formula	system	method	remark	C 1s XPS binding energy referred to the vacuum level of the surface before adsorption and calibrated to a single measured peak [eV]
(101) surface of α-cristobalite SiO2 with a single-silanol density of 4.9 nm⁻²	C atom (bonded to H, O and 2 C) of intact adsorbed AlMe2(OiPr), θ = 0.61 nm⁻²	r2SCAN ΔSCF on r2SCAN+rVV10 geometries	its lab check passed, but had no case like this	291.79